Computed values

Task: estimate the HSE06+SOC result for AlC$_{3}$Nb$_{4}$ MAX phase.
Answer: undoped electrical conductivity over relaxation time along the a axis at 300 K 270 ×10¹⁸ per Ω m s, undoped electrical conductivity over relaxation time along the a axis at 600 K 270 ×10¹⁸ per Ω m s and undoped electrical conductivity over relaxation time along the a axis at 900 K 270 ×10¹⁸ per Ω m s

Task: estimate the r2SCAN+SOC result for AgGaSTe in Cc, monoclinic (remark: The undoped crystal's own electrons and holes change the coefficient by 10 μV/K or more up to 10¹⁸ per cm³ at 900 K, and the second set's often at heavier doping and lower temperature too. Those values hang on the gap, and on giving electrons and holes the same relaxation time. r2SCAN usually makes a gap too narrow. HSE06 gives these bands a gap of 1.58 eV).
Answer: conductivity-to-relaxation-time ratio (undoped, most conductive direction, 600 K) 0.00011 ×10¹⁸ per Ω m s, conductivity-to-relaxation-time ratio (undoped, most conductive direction, 900 K) 0.0069 ×10¹⁸ per Ω m s, σ/τ (no doping, second principal direction, T = 600 K) 8.5e-05 ×10¹⁸ per Ω m s, σ/τ (no doping, second principal direction, T = 900 K) 0.0061 ×10¹⁸ per Ω m s, electrical conductivity divided by relaxation time (undoped, third-best conducting axis, 600 K) 8e-05 ×10¹⁸ per Ω m s and electrical conductivity divided by relaxation time (undoped, third-best conducting axis, 900 K) 0.0056 ×10¹⁸ per Ω m s

Task: estimate the r2SCAN+SOC result for BaP$_{3}$ in C2/m, monoclinic (remark: The undoped crystal's own electrons and holes change the coefficient by 10 μV/K or more up to 10¹⁸ per cm³ at 600 K and up to 10¹⁹ at 900 K, and the second set's often at heavier doping and lower temperature too. Those values, of which some even have their sign reversed, hang on the gap, and on giving electrons and holes the same relaxation time. r2SCAN usually makes a gap too narrow. HSE06 gives these bands a gap of 1.16 eV).
Answer: conductivity-to-relaxation-time ratio (undoped, most conductive direction, 600 K) 0.0085 ×10¹⁸ per Ω m s, conductivity-to-relaxation-time ratio (undoped, most conductive direction, 900 K) 0.19 ×10¹⁸ per Ω m s, σ/τ (no doping, second principal direction, T = 600 K) 0.0040 ×10¹⁸ per Ω m s, σ/τ (no doping, second principal direction, T = 900 K) 0.093 ×10¹⁸ per Ω m s, electrical conductivity divided by relaxation time (undoped, third-best conducting axis, 600 K) 0.0021 ×10¹⁸ per Ω m s and electrical conductivity divided by relaxation time (undoped, third-best conducting axis, 900 K) 0.051 ×10¹⁸ per Ω m s

Q: What does r2SCAN+SOC give for BiO$_{3}$Sr in R$\bar{3}$c, rhombohedral (remark: The undoped crystal's own electrons and holes change the coefficient by 10 μV/K or more up to 10²¹ per cm³ at 300 K, up to 10²¹ at 600 K and up to 10²¹ at 900 K, and the second set's often at heavier doping and lower temperature too. Those values hang on the overlap, and on giving electrons and holes the same relaxation time. r2SCAN can close a real gap. HSE06 gives these bands no gap)?
A: The undoped electrical conductivity over relaxation time along the a axis at 300 K is 220 ×10¹⁸ per Ω m s, the undoped electrical conductivity over relaxation time along the a axis at 600 K is 220 ×10¹⁸ per Ω m s, the undoped electrical conductivity over relaxation time along the a axis at 900 K is 220 ×10¹⁸ per Ω m s, the undoped electrical conductivity over relaxation time along the c axis at 300 K is 210 ×10¹⁸ per Ω m s, the undoped electrical conductivity over relaxation time along the c axis at 600 K is 210 ×10¹⁸ per Ω m s and the undoped electrical conductivity over relaxation time along the c axis at 900 K is 210 ×10¹⁸ per Ω m s.